Computed values

Task: estimate the hybrid DFT (HSE06) result for AlN6Sc2Y3 (space group Cm).
Answer: formation energy -1.69 eV per atom

Task: estimate the r²SCAN+SOC result for Ge3La2MgNi4 (space group P-4m2).
Answer: density of states within about 0.4 eV of the Fermi level 0.693 states/eV per atom